First-principles data

* AgCu2SbO4 [Pm]: r²SCAN+rVV10 ferromagnetic stabilization energy relative to the lowest competing magnetic order -38 meV per magnetic atom
* rhombohedral bismuth iron oxide [R3c]: r²SCAN+rVV10 G 43 GPa, modulus of elasticity 116 GPa
* Nb2Cr2C3 [R-3m]: DFT (r2SCAN) volume per atom 11.1 Å^3/atom
* MgFe3AlZrO9 [P3c1]: DFT (r2SCAN) volume per atom 10.6 Å^3/atom
* SrLa2NiTe5 [Pmmm]: DFT (r2SCAN) theoretical bandgap 0.60 eV
* CuMgCdInSe4 [I-4]: the RPA on formation and cohesion (on r²SCAN's orbitals) E_f (RPA) -0.84 eV per atom, E_coh (RPA) 3.04 eV per atom
* Ni3PdPtCu3 [P4mm]: DFT-LDA bulk modulus B_0 227 GPa
* Ni5H4 [R-3m]: DFT (r2SCAN) crystal density 8.19 g/cc, energy above the convex hull of competing phases 21 meV per atom, cohesion energy 3.61 eV per atom, density of states at the Fermi energy 0.49 per eV per atom
* BaY2Mg2C3 [P4/mmm]: DFT (r2SCAN) crystal density 3.97 g/cc, energy above the convex hull of competing phases 177 meV per atom, cohesion energy 4.72 eV per atom, density of states at the Fermi energy 0.45 per eV per atom
* Th2CoC2 [I4/mmm]: DFT (r2SCAN) magnetization M 0.00 μB per atom
* SrMo2O7 [Cmc21]: DFT (r2SCAN) crystal density 4.80 g/cc, energy above the convex hull of competing phases 141 meV per atom, cohesion energy 5.64 eV per atom
* YMo2N5 [Pnc2]: DFT (r2SCAN) magnetization M 0.00 μB per atom
* Nb3InBi [P-6m2]: r²SCAN+rVV10 volume per atom 22.3 Å^3/atom
* Sc3GeSe2(103) surface [Immm]: DFT (r2SCAN) specific surface energy 0.68 J/m²
* Ir3B(10-17) surface [R-3c]: DFT (r2SCAN) specific surface energy 2.01 J/m²
* Ba2HfTiS6 [P21/c]: r²SCAN+rVV10 G 35 GPa, modulus of elasticity 92 GPa
* Mn2ZnC [P63/mmc]: DFT (r2SCAN) (remark: the magnetic order is undecided) magnetization M 0.00 μB per atom
* Y4GaN5 [Pmn21]: DFT (r2SCAN) E_f -1.55 eV per atom
* NaFeI4 [I-4]: r²SCAN+U+rVV10 magnetization M 0.00 μB per atom
* Sc3InSe6 [Fdd2]: r²SCAN+rVV10 magnetization M 0.00 μB per atom
* ZrSnGe [Fdd2]: DFT (r2SCAN) volume per atom 20.5 Å^3/atom
* CoGaSb2 [P-1]: r²SCAN+rVV10 crystal density 7.27 g/cc, energy above the convex hull of competing phases 236 meV per atom, cohesion energy 3.35 eV per atom, density of states at the Fermi energy 0.41 per eV per atom
* ordered InTe0.5Se2.5 [P1]: r²SCAN+rVV10 volume per atom 28.7 Å^3/atom
* FeAlSb [Ima2], spin-unpolarized: r²SCAN+rVV10 volume per atom 15.7 Å^3/atom
* Berthollet's salt [P-4m2]: DFT (r2SCAN) magnetization M 0.00 μB per atom
* AlSeF7 [Cc]: DFT (r2SCAN) bulk modulus B_0 15 GPa
* calcium selenite [P21/m]: r²SCAN+U E_f -2.08 eV per atom
* Ag2TiSnO6 [P2/m]: r²SCAN+rVV10 crystal density 6.44 g/cc, energy above the convex hull of competing phases 26 meV per atom, cohesion energy 4.83 eV per atom, density of states at the Fermi energy 0.21 per eV per atom
* Fe3Co4Ge [P4/mmm]: DFT (r2SCAN) volume per atom 11.6 Å^3/atom
* ordered GaAs0.25P0.75 [P-43m]: hybrid DFT (HSE06) E_f -0.50 eV per atom
* Sr3Fe4O9 [Im-3]: r²SCAN+U crystal density 3.97 g/cc, energy above the convex hull of competing phases 63 meV per atom
* NiOs2O6 [P42/mnm]: r²SCAN+U (remark: the magnetic order is undecided) ferromagnetic stabilization energy relative to the lowest competing magnetic order -43 meV per magnetic atom